According to RPBE//r2SCAN+rVV10, the etch step (*CH2)2(*O)SiF + H(g) → (*CH2)(*O)SiHF + *CH2• (H• breaking the Si-C back bond, from the Si side; CH2 in place of two of the site's O neighbours) on OH-terminated α-cristobalite SiO<sub>2</sub>(101) (4.9 single silanols/nm²) (lateral cell area of 1.63 nm²) (remark: not checked against measurements) has an adsorption energy before reaction (negative if bound) of 0.05 eV.

At the rev-vdW-DF2 level, gaseous ZnBr2 in the saturated vapor over solid ZnBr2 (framework structure, space group I41/acd, 16 formula units per primitive cell) (remark: this method missed its lab check on differences between like compounds; melting and decomposition are ignored; this functional's sublimation energies depend on the pseudopotentials) shows a mole fraction (at the temperature where the vapor pressure is 1 Torr) of 1.

According to HISS + one-dimensional multiphonon theory with HSE06 coupling, a Cr-for-Mg substitution in periclase (magnesium oxide) (total magnetic moment 3 μB for q = +1 and 4 μB for q = 0) (remark: from an extrapolated curve; such values missed their lab check badly, and real capture can be far faster) has a direct multiphonon capture cross-section at 300 K (electron capture at charge +1) of 1.4e-15 cm².

According to TASK on r2SCAN geometries, Zn-doped 3C-SiC (F-43m, 7.6×10²⁰ cm⁻³, 1.56% of C sites substituted) (periodically repeated neutral dopants, lattice constants fixed at the undoped r2SCAN values, no SOC) (remark: not checked against measurements) has a shift on doping of the lowest level into which the valence band edge splits (majority spin) of -0.114 eV, a spectral weight of the lowest level into which the valence band edge splits (majority spin) of 86 %, a shift on doping of the second-lowest level into which the valence band edge splits (majority spin) of 1.521 eV and a spectral weight of the second-lowest level into which the valence band edge splits (majority spin) of 10 %.

According to RPBE//rev-vdW-DF2, the reaction BH3* → BH2* + H* on Mo(321) precovered with 10.8 F per nm² (1.11 nm² cell) (remark: the layer rearranges into a higher form than its reference, and a lower one may exist) has an activation barrier from the adsorbed reactant of 0.25 eV.

According to HSE06, a Mo-for-Ga substitution in wurtzite gallium nitride (charge +2, spin 1/2, about Cs symmetry, nucleus: Ga with 4 N at 1.92 to 2.01 Å, 3.26 Å from the atom with the most spin, mean of 2 alike) has a quadrupole coupling eQVzz/h of ⁶⁹Ga of 25.5 MHz, a field-gradient asymmetry η of 0.24, a net spin on the atom (in its Voronoi cell) of 0.010 electrons, a net s spin on the atom (in its PAW sphere) of 0.004 electrons, a net p spin on the atom (in its PAW sphere) of 0.007 electrons and a net d spin on the atom (in its PAW sphere) of 0.001 electrons.

According to r2SCAN ΔSCF on r2SCAN+rVV10 geometries, an I atom (bonded to Hf, and to Hf of the surface; I-Hf 2.93 Å, I-surface Hf 3.18 Å) of intact adsorbed HfI4 on bare monoclinic HfO2(-111) (coverage 0.76 per nm²) (remark: not checked against measurements) has a core-level I 3d5/2 binding-energy shift (relative to I bonded to Hf in gaseous HfI4) of -2.11 eV, an initial-state part of the I 3d5/2 shift (relative to I bonded to Hf in gaseous HfI4) of -1.07 eV and a final-state (screening) part of the I 3d5/2 shift (relative to I bonded to Hf in gaseous HfI4) of -1.04 eV.

At the PBEsol ΔSCF on r2SCAN+rVV10 geometries level, an Al atom (bonded to 3 Cl, and to 2 N of the surface) of intact adsorbed AlCl3 on AlN(10-10), with one NH2 on each top Al and one H on each top N (coverage 1.08 per nm²) (remark: not checked against measurements) shows a core-level Al 2p3/2 binding-energy shift (relative to Al bonded to 3 Cl in gaseous AlCl3) of -4.24 eV.

According to binary-encounter-Bethe (BEB) theory on G0W0 levels//ωB97X-D3(BJ), gaseous SiI(OMe)3 (name: iodotrimethoxysilane) (remark: not checked against measurements) has a total electron-impact ionization cross section at 10 eV of 0.0670 Å², a total electron-impact ionization cross section at 12 eV of 1.03 Å², a total electron-impact ionization cross section at 15 eV of 3.45 Å², a total electron-impact ionization cross section at 20 eV of 8.09 Å², a total electron-impact ionization cross section at 30 eV of 15.0 Å² and a total electron-impact ionization cross section at 50 eV of 20.6 Å².

According to a mean-field microkinetic model on RPBE//rev-vdW-DF2 (worse than guessing on published processes), thermal ALD of Ru on Ru(10-11) using Ru(acac)2(CO)<sub>2</sub> and H<sub>2</sub> (doses: 10 Pa for 2 s then 100 Pa for 10 s, with 5 s purges, acac: acetylacetonate) (remark: this model missed its lab check; the precursor already loosens a ligand as it lands; the model has no sink for the precursor's carbon, so any that stays limits growth; no growth of Ru; that may be false, as this functional puts deposition too far uphill) has a net Ru growth per cycle (100 °C) of 0.00 atoms/nm², a net Ru growth per cycle (200 °C) of 0.00 atoms/nm², a net Ru growth per cycle (300 °C) of 0.00 atoms/nm² and a net Ru growth per cycle (400 °C) of 0.00 atoms/nm².

At the LAK on r2SCAN geometries level, an O atom (bonded to 2 In and 1 Ga; 3.47 Å from the defect) at an O vacancy holding one H (charge +1; as H on metal; the missing O was bonded to 1 In and 2 Ga; nearest metals In at 1.6 Å, Ga at 1.9 Å, Ga at 3.2 Å, In at 3.2 Å and Ga at 3.3 Å) in amorphous In-Ga oxide (In:Ga = 2:1) (remark: such values missed their lab check; a learned potential made the glass; includes a lasting rearrangement of the glass) shows a quadrupole coupling C_Q of ¹⁷O of 4.85 MHz.

At the PBE0-D3(BJ)//ωB97X-D3(BJ) level, gaseous SeMe(tBu) (name: (tert-butyl)(methyl)selenium) shows a vertical ionization energy of 7.92 eV.

At the LAK on r2SCAN geometries level, a Zn atom (bonded to 4 O; 3.51 Å from the defect) at an O vacancy holding one H (charge -1; as H on metal; the missing O was bonded to 1 In and 3 Zn; nearest metals Zn at 1.5 Å, Zn at 1.9 Å, In at 2.2 Å, Zn at 2.7 Å and Zn at 2.9 Å) in amorphous indium zinc oxide with an atomic In:Zn ratio of 1:3 (remark: such values missed their lab check; a learned potential made the glass; it may ionize in a larger cell; metals trap two of the electrons, and in HSE06 such forms are almost never as stable as charge +1) shows a quadrupole coupling C_Q of ⁶⁷Zn of 18.6 MHz.

At the r2SCAN+rVV10//rev-vdW-DF2 level, CHOH on rhodium(111) with a Me-amd precoverage of 2.5 per nm² (1.57 nm² cell, Me-amd: N,N'-dimethylacetamidinate) (remark: the same calculation in rev-vdW-DF2 missed its lab check on clean surfaces; the slab's lower magnetic state isn't used) shows a formation energy (against CH4(g), H2O(g) and H2(g)) of 1.20 eV.

According to LAK on r2SCAN geometries, Be-doped InSb (F-43m, 9.0×10²⁰ cm⁻³, 6.25% of In sites substituted) (ordered doping with neutral centers, lattice parameters constrained to undoped r2SCAN+rVV10 values, excluding spin-orbit coupling) (remark: not checked against measurements) has a Fermi level below the valence band edge (undoped host with as many holes in rigid bands) of 0.305 eV and a density of states at the Fermi level (undoped host with as many holes in rigid bands) of 4.9e+21 per eV per cm³.

At the r2SCAN+rVV10 level, a 4-atom Sb cluster on TiN(111) capped by 1 ML F occupying the N sites of the following layer (adsorbed without reacting with the surface) (remark: this method missed its lab check; the flat form may be barely stable, or a saddle; an idealized termination) shows an energy of the heaped or upright form less the flat-lying form of -1.69 eV.